{"compound": "V5B6", "space_group": "Cmmm", "system": "(081) surface", "method": "r2SCAN", "work function [eV]": 4.7}
{"compound": "β-V₂O(PO₄)", "space_group": "#141", "method": "r2SCAN", "volume [Å³ per atom]": 11}